Computed values

compound; symmetry; theory; result
K2MoO3S; C2/m; r²SCAN shifted to the HSE06 gap; "n(0) 1.91; ε∞ 3.64; index of refraction n for 589 nm light 1.97; long-wavelength refractive-index anisotropy 0.178; refractive-index anisotropy at 589 nm 0.233; reciprocal dispersive power 19"
C8H10N4NiO6S2; P-1; r²SCAN+rVV10; "Pugh's ratio B/G 2.23; longitudinal sound velocity vL 5.07 km/s; vt 2.69 km/s; Debye-averaged speed of sound 3.00 km/s; Debye temperature TD 421 K; minimum lattice thermal conductivity κ_min 1.3 W/m·K"
HfPt5Zn4; P4/mmm; DFT (r2SCAN); "bare Drude plasma energy 5.83 eV; minimum unscreened plasma energy over polarizations 5.01 eV; lowest plasmon energy 19.05 eV; localised surface plasmon Q factor (−ε1/ε2) for 633 nm light 0.79; percentage of solar radiation absorbed by an opaque slab 34 %; daylight transmission at 10 nm thickness 35 %"
MgGa4Al4; I4/mmm; DFT (r2SCAN); "spectral extent of optical hyperbolicity 0.00 eV; mean ε2 over 800–2500 nm (interband only, no Drude term) 90"
In3Ga; Imm2; DFT (r2SCAN); "electric field gradient Vzz at Ga -0.86 ×10²¹ V/m²; EFG asymmetry parameter η at the Ga site 0.45; unsigned quadrupole coupling constant (QCC) of Ga 3.57 MHz; highest nuclear quadrupole resonance frequency of gallium 1.84 MHz"
Hf2RuIn; P4/mmm; DFT (r2SCAN); "number of electrons in occupied 5d states per Hf atom 2.9; occupied Hf 5d band centre relative to EF -2.61 eV; number of electrons in occupied 4d states per Ru atom 7.3; occupied Ru 4d band centre relative to EF -3.04 eV; number of electrons in occupied 5s states per In atom 1.0; occupied In 5s band centre relative to EF -6.31 eV"
ScTiCo; P4/nmm; DFT (r2SCAN); formation energy -0.13 eV atom⁻¹
CaBi2B4O10; P-1; DFT (r2SCAN); "number of electrons in occupied 2p states per O atom 5.0; occupied O 2p band center relative to the valence band maximum -3.15 eV"
CsAgCaBr4; P21/m; r²SCAN+rVV10 shifted to the HSE06 gap; "refractive index along the b axis at 589 nm 1.82; index of refraction at 589 nm for light polarized 37° from the c-axis 1.85; RI at 589 nm (vibration direction 43° from a) 1.87"
C11H16BrClNOPt; P-1; r²SCAN+rVV10; "shortest H–C bond length 1.08 Å; shortest N–C bond length 1.33 Å; shortest C–O bond length 1.36 Å; shortest C–Br bond length 1.89 Å; shortest Pt–C bond length 2.01 Å; shortest Pt–Cl bond length 2.37 Å"
Bi10Se3; R-3m; r²SCAN+rVV10; "average Bader volume per Bi atom 33.3 Å^3; average Bader volume per Se atom 31.3 Å^3"
Ti2Ta2Zn; Fmmm; DFT (r2SCAN); "shortest Ti–Zn bond length 2.76 Å; nearest-neighbour spacing d(Ta–Ta) 2.78 Å"
MoCu5; P4/mmm; DFT (r2SCAN); "spectral extent of optical hyperbolicity 0.00 eV; mean ε2 over 800–2500 nm (interband only, no Drude term) 47"
LaNiB4; I4/mmm; DFT (r2SCAN); "ħω_p 2.45 eV; r.m.s. Fermi speed 2.49 ×10⁵ m/s; ρλ 22.3 ×10⁻¹⁶ Ω m²; smallest principal plasma frequency 2.38 eV; ωp,max 2.59 eV; product of bulk resistivity and mean free path (ρ0λ) along the optimal axis 20.4 ×10⁻¹⁶ Ω m²"
BaSr; P63/mmc; DFT (r2SCAN); total magnetic moment per atom 0.00 μB per atom
Th2Al; I4/mcm; DFT (r2SCAN); "spectral extent of optical hyperbolicity 0.00 eV; mean ε2 over 800–2500 nm (interband only, no Drude term) 77"
Cu2MoO5; C2/m; DFT (r2SCAN); bulk elastic modulus 64 GPa
C14H8F16I2N2; P-1; r²SCAN+rVV10 shifted to the HSE06 gap; "direct absorption onset at α = 1 μm⁻¹ 5.56 eV; calculated absorption onset relative to the band gap 0.08 eV; direct absorption onset at α = 10 μm⁻¹ 6.33 eV; direct absorption coefficient at 589 nm 0.00 per μm; η_max of an ideal 0.5 μm thick solar cell (direct transitions only) 0.0 %"
Rb5OsO6; C2/m; r²SCAN shifted to the HSE06 gap; "calculated absorption onset relative to the band gap 0.06 eV; direct absorption onset at α = 10 μm⁻¹ 1.41 eV; direct absorption coefficient at 589 nm 0.00 per μm; η_max of an ideal 0.5 μm thick solar cell (direct transitions only) 13.1 %"
Li2SrPbSb2; P-3m1; r²SCAN+rVV10; splitting of the top two valence bands 0.03 eV
Sc4CoRhCu2; R-3m; DFT (r2SCAN); "average Bader volume per Sc atom 11.0 Å^3; average Bader volume per Co atom 21.8 Å^3; average Bader volume per Rh atom 26.2 Å^3; average Bader volume per Cu atom 20.1 Å^3"
Ca2Ir2In3; C2/m; DFT (r2SCAN); "400–700 nm absorption cross section per volume of a sphere in water in the small-particle limit 19 μm²/μm³; 700–1350 nm absorption cross section per volume of a sphere in water in the small-particle limit 6.1 μm²/μm³"
LaMnNiP2; I-4m2; DFT (r2SCAN); "ρ × λ (worst axis) 24.3 ×10⁻¹⁶ Ω m²; degree of transport spin polarisation 95 %"
KMnPuTe3; P21/m; r²SCAN+rVV10; V/N 35.3 A^3/atom